Simulation summary

| Formula | System | Method | Result |
|---|---|---|---|
| intermediate in the aqueous cleavage of the Si-N bond of SiH3-NHSiH3 (a cluster model of hydrogen-rich nitride or polysilazane) by OH⁻ | 3 further explicit waters, etchant at 1 mol/L, associative path; at this point: adduct | ωB97M-V/SMD//B3LYP-D4 | Si-N Wiberg bond order (bond to the leaving group) 0.72; IAO-derived charge of the silicon center 0.98 e; IAO charge on the leaving N -1.16 e; WBI(Si–O, new bond) 0.40 |
| the first intermediate in the aqueous cleavage of the Si-N bond of Si(OH)3-NHSiH3 (a cluster model of silicon nitride) by water (helped by H3PO4) | 3 further explicit waters, etchant at 1 mol/L, associative path; at this point: adduct | ωB97M-V/SMD//B3LYP-D4 | Si-N Wiberg bond order (bond to the leaving group) 0.44; IAO-derived charge of the silicon center 1.86 e; IAO charge on the leaving N -0.93 e |
| first intermediate in the aqueous cleavage of the Si-N bond of Si(NH2)3-NHSi(NH2)3 (a cluster model of silicon nitride) by HF with H3O⁺ | 3 further explicit waters, etchant at 1 mol/L, its parts already together, associative path; at this point: adduct | ωB97M-V/SMD//B3LYP-D4 | Si-N Wiberg bond order (bond to the leaving group) 0.73; IAO-derived charge of the silicon center 1.77 e; IAO charge on the leaving N -1.19 e; WBI(Si–F, new bond) 0.46 |
| the second transition state in the aqueous cleavage of the Si-N bond of Si(OH)2-NH in the ring Si(OH)2NH(SiH2NH)3 (a cluster model of silicon nitride) by F⁻ | 3 further explicit waters, etchant at 1 mol/L, associative path; at this point: H transfer | ωB97M-V/SMD//B3LYP-D4 | Si-N Wiberg bond order (bond to the leaving group) 0.77; IAO-derived charge of the silicon center 1.83 e; IAO charge on the leaving N -1.19 e |
| second transition state in the aqueous cleavage of the Si-N bond of Si(OH)3-NH2 (a cluster model of silicon nitride) by acid hydrolysis with H3O⁺ | 6 further explicit waters, etchant at 1 mol/L, associative path; at this point: H transfer | ωB97M-V/SMD//B3LYP-D4 | Si-N Wiberg bond order (bond to the leaving group) 0.45; IAO-derived charge of the silicon center 1.87 e; IAO charge on the leaving N -0.76 e |
| first intermediate in the aqueous cleavage of the Si-N bond of Si(NH2)2F-NHSiH3 (a cluster model of silicon nitride) by water | 1 further explicit water, in pure water, associative path; at this point: adduct | ωB97M-V/SMD//B3LYP-D4 | Si-N Wiberg bond order (bond to the leaving group) 0.75; IAO-derived charge of the silicon center 1.82 e; IAO charge on the leaving N -1.19 e; WBI(Si–O, new bond) 0.70 |
| second intermediate in the aqueous cleavage of the Si-N bond of SiF3-NH2 (a cluster model of silicon nitride) by water | 3 further explicit waters, in pure water, associative path; at this point: adduct | ωB97M-V/SMD//B3LYP-D4 | Si-N Wiberg bond order (bond to the leaving group) 0.76; IAO-derived charge of the silicon center 1.97 e; IAO charge on the leaving N -1.02 e; WBI(Si–O, new bond) 0.65 |
| second intermediate in the aqueous cleavage of the Si-N bond of Si(NHSiH3)2(OH)-NHSiH3 (a cluster model of silicon nitride) by water (helped by NH4⁺) | 3 further explicit waters, etchant at 1 mol/L, associative path; at this point: adduct | ωB97M-V/SMD//B3LYP-D4 | Si-N Wiberg bond order (bond to the leaving group) 0.34; IAO-derived charge of the silicon center 1.76 e; IAO charge on the leaving N -0.94 e |
| the fifth intermediate in the aqueous cleavage of the Si-N bond of Si(NH2)2F-N(SiH3)2 (a cluster model of silicon nitride) by water | 3 further explicit waters, in pure water, associative path; at this point: adduct | ωB97M-V/SMD//B3LYP-D4 | Si-N Wiberg bond order (bond to the leaving group) 0.46; IAO-derived charge of the silicon center 1.80 e; IAO charge on the leaving N -1.13 e |
| first transition state in the aqueous cleavage of the Si-N bond of Si(NH2)2(OH)-NHSiH3 (a cluster model of silicon nitride) by HF2⁻ with NH4⁺ | 3 further explicit waters, etchant at 1 mol/L, its parts already together, associative path; at this point: Si-F forms | ωB97M-V/SMD//B3LYP-D4 | Si-N Wiberg bond order (bond to the leaving group) 0.81; IAO-derived charge of the silicon center 1.81 e; IAO charge on the leaving N -1.18 e; Si-F Wiberg bond order (forming bond) 0.14 |
| third intermediate in the aqueous cleavage of the Si-N bond of SiF3-N(SiH3)2 (a cluster model of silicon nitride) by HCl | 3 further explicit waters, etchant at 1 mol/L, its parts already together, associative path; at this point: adduct | ωB97M-V/SMD//B3LYP-D4 | Si-N Wiberg bond order (bond to the leaving group) 0.42; IAO-derived charge of the silicon center 2.01 e; IAO charge on the leaving N -1.10 e; WBI(Si–O, new bond) 0.72 |
| the intermediate in the aqueous cleavage of the Si-N bond of Si(NH2)(OH)2-NH2 (a cluster model of silicon nitride) by HF | 3 further explicit waters, etchant at 1 mol/L, associative path; at this point: adduct | ωB97M-V/SMD//B3LYP-D4 | Si-N Wiberg bond order (bond to the leaving group) 0.43; IAO-derived charge of the silicon center 1.87 e; IAO charge on the leaving N -0.78 e; WBI(Si–F, new bond) 0.50 |
| intermediate 2 of Si(NHSiH<sub>3</sub>)<sub>2</sub>(NH<sub>2</sub>)-NHSiH<sub>3</sub> + H2O (Si–N scission, H<sub>3</sub>PO<sub>4</sub>-assisted, aqueous, silicon nitride cluster model) | 3 further explicit waters, etchant at 1 mol/L, associative path; at this point: adduct | ωB97M-V/SMD//B3LYP-D4 | Si-N Wiberg bond order (bond to the leaving group) 0.42; IAO-derived charge of the silicon center 1.73 e; IAO charge on the leaving N -0.93 e; WBI(Si–O, new bond) 0.74 |
| the third intermediate in the aqueous cleavage of the Si-N bond of Si(NH2)3-N(SiH3)2 (a cluster model of silicon nitride) by H3PO4 with H3O⁺ | 3 further explicit waters, etchant at 1 mol/L, its parts already together, associative path; at this point: adduct | ωB97M-V/SMD//B3LYP-D4 | Si-N Wiberg bond order (bond to the leaving group) 0.66; IAO-derived charge of the silicon center 1.70 e; IAO charge on the leaving N -1.33 e |
| the fourth intermediate in the aqueous cleavage of the Si-N bond of SiF3-N(SiH3)2 (a cluster model of silicon nitride) by NH2O⁻ | 3 further explicit waters, etchant at 1 mol/L, associative path; at this point: adduct | ωB97M-V/SMD//B3LYP-D4 | Si-N Wiberg bond order (bond to the leaving group) 0.54; IAO-derived charge of the silicon center 1.88 e; IAO charge on the leaving N -1.33 e |
| fourth transition state in the aqueous cleavage of the Si-N bond of Si(NHSiH3)2(NH2)-NH2 (a cluster model of silicon nitride) by water (helped by H3PO4) | 3 further explicit waters, etchant at 1 mol/L, associative path; at this point: H transfer | ωB97M-V/SMD//B3LYP-D4 | Si-N Wiberg bond order (bond to the leaving group) 0.45; IAO-derived charge of the silicon center 1.69 e; IAO charge on the leaving N -0.75 e |
| the third transition state in the aqueous cleavage of the Si-N bond of Si(NH2)F2-N(SiH3)2 (a cluster model of silicon nitride) by HF with H3O⁺ | 3 further explicit waters, etchant at 1 mol/L, its parts already together, associative path; at this point: H transfer | ωB97M-V/SMD//B3LYP-D4 | Si-N Wiberg bond order (bond to the leaving group) 0.54; IAO-derived charge of the silicon center 1.90 e; IAO charge on the leaving N -1.25 e |
| first transition state in the aqueous cleavage of the Si-N bond of Si(NH2)(OH)2-NH2 (a cluster model of silicon nitride) by water | 3 further explicit waters, in pure water, associative path; at this point: Si-O forms | ωB97M-V/SMD//B3LYP-D4 | Si-N Wiberg bond order (bond to the leaving group) 0.43; IAO-derived charge of the silicon center 1.79 e; IAO charge on the leaving N -0.77 e; Si-O Wiberg bond order (forming bond) 0.25 |
| intermediate in the aqueous cleavage of the Si-N bond of Si(OSiH3)2(OH)-NHSiH3 (a cluster model of silicon oxynitride) by HF2⁻ | 3 further explicit waters, etchant at 1 mol/L, associative path; at this point: adduct | ωB97M-V/SMD//B3LYP-D4 | Si-N Wiberg bond order (bond to the leaving group) 0.41; IAO-derived charge of the silicon center 1.88 e; IAO charge on the leaving N -0.94 e; WBI(Si–F, new bond) 0.49 |
| intermediate in the aqueous cleavage of the Si-N bond of Si(OH)3-NHSiH3 (a cluster model of silicon nitride) by H2SO4 | 3 further explicit waters, etchant at 1 mol/L, its parts already together, associative path; at this point: adduct | ωB97M-V/SMD//B3LYP-D4 | Si-N Wiberg bond order (bond to the leaving group) 0.43; IAO-derived charge of the silicon center 1.85 e; IAO charge on the leaving N -0.93 e |
| second transition state (TS2) for breaking the Si-N bond of the Si3N4 model cluster Si(NH<sub>2</sub>)(OH)<sub>2</sub>-NHSiH<sub>3</sub> with OH⁻(aq) | 3 further explicit waters, etchant at 1 mol/L, associative path; at this point: H transfer | ωB97M-V/SMD//B3LYP-D4 | Si-N Wiberg bond order (bond to the leaving group) 0.75; IAO-derived charge of the silicon center 1.80 e; IAO charge on the leaving N -1.18 e |
| first transition state in the aqueous cleavage of the Si-N bond of Si(NH2)3-NHSiF3 (a cluster model of silicon nitride) by water | 3 further explicit waters, in pure water, associative path; at this point: Si-O forms | ωB97M-V/SMD//B3LYP-D4 | Si-N Wiberg bond order (bond to the leaving group) 0.72; IAO-derived charge of the silicon center 1.75 e; IAO charge on the leaving N -1.26 e; Si-O Wiberg bond order (forming bond) 0.14 |
| the first transition state in the aqueous cleavage of the Si-N bond of Si(NH2)3-N(CH3)2 (a cluster model of SiCN) by OH⁻ | 3 further explicit waters, etchant at 1 mol/L, associative path; at this point: Si-O forms and H transfer | ωB97M-V/SMD//B3LYP-D4 | Si-N Wiberg bond order (bond to the leaving group) 0.63; IAO-derived charge of the silicon center 1.68 e; IAO charge on the leaving N -0.66 e; Si-O Wiberg bond order (forming bond) 0.23 |
| first transition state in the aqueous cleavage of the Si-N bond of SiH(OH)2-NHSiH3 (a cluster model of silicon nitride) by HF with H3O⁺ | 3 further explicit waters, etchant at 1 mol/L, its parts already together, associative path; at this point: Si-F forms and H transfer | ωB97M-V/SMD//B3LYP-D4 | Si-N Wiberg bond order (bond to the leaving group) 0.49; IAO-derived charge of the silicon center 1.63 e; IAO charge on the leaving N -0.95 e; Si-F Wiberg bond order (forming bond) 0.16 |